Mg2CdSb2 in P3m1 | HSE | magnetic moment per atom 0.00 Bohr magnetons per atom
HgPdI3 in P-1 | vdW-DF3-opt2 | atomic volume 33.8 Å³/atom
TiNb2B4 in Immm | GGA-PBE | magnetic moment per atom 0.00 Bohr magnetons per atom
Mn2PCl in P4mm | r2SCAN+rVV10 | largest local moment 4.05 μ_B | magnetization 0.00 T | energy gain of the FM state over the most stable alternative spin configuration -273 meV per magnetic atom
CrTiO4 in Pmn21 | r²SCAN (remark: the magnetic order is undecided) | magnetic moment per atom 0.33 Bohr magnetons per atom
BaSrO2 in P4/mmm | r²SCAN | shear modulus of elasticity 44 GPa | E 112 GPa
CrTi2S4 in C2/m | r²SCAN | ΔH_f -1.45 eV per atom
LaAuSn in P-6m2, no spin | r²SCAN | mass density 9.40 g/cm3 | atomisation energy per atom 4.44 eV per atom | electronic DOS g(E_F) 0.738 per eV per atom